- Al₂Th₃ (No. 127), ε_biax = +3% in the (001) plane, all other strains zero: PET-MAD-S 1.6 (machine-learned potential) (remark: without LO-TO splitting) ω_max(Γ) 275 cm-1
- Al₂As₂InP (No. 44), ε_biax = +2.4% in the (010) plane, all other strains zero: GGA-PBE (remark: without LO-TO splitting) ω_max(Γ) 392 cm-1